First-principles data

r2SCAN gives Cd2GeS4 (I-4) a net magnetization of 0.00 Bohr magnetons per atom.